{"formula": "CeCuCd", "sg": "No. 189", "xc": "rMS-RPBEl", "remark": "doubtful", "net magnetization [Bohr magnetons per atom]": 0.26}
{"formula": "Co₃RuNi₄Si₄", "sg": "No. 6", "xc": "SevenNet-l3i5 (machine-learned potential)", "remark": "doubtful: it relaxed to a cell whose proportions differ from the given one's by over 8%", "mean atomic volume [Å³ per atom]": 11.4}
{"formula": "Pb₅SnS₃Te₃", "sg": "No. 156", "case": "[0001] axis strained uniaxially by -2.4%", "xc": "B3LYP", "computed direct band gap [eV]": 1.132}
{"formula": "FeO", "sg": "No. 186", "case": "at the lattice parameters of CoO", "xc": "PBEsol", "remark": "doubtful", "net magnetization [Bohr magnetons per atom]": 1.48}
{"formula": "CO₂", "sg": "No. 225", "case": "at a pressure of 4 GPa", "xc": "BEEF-vdW", "average DOS within approximately ±0.2 eV of the Fermi level [states/eV per atom]": 0.768, "Fermi-surface average of vF [10⁵ m/s]": 3.638, "H − H(P42/mnm) [meV per atom]": 3564}
{"formula": "In₇GaSe₄S₄", "sg": "No. 156", "xc": "B1WC", "computed direct band gap [eV]": 1.324}
{"formula": "Y₂CoAuO₆", "sg": "No. 148", "xc": "PBEsol", "net magnetization [Bohr magnetons per atom]": 0.20}
{"formula": "MnPdNi4", "sg": "F-43m", "case": "spins parallel", "xc": "PBEsol", "mean atomic volume [Å³ per atom]": 11.7}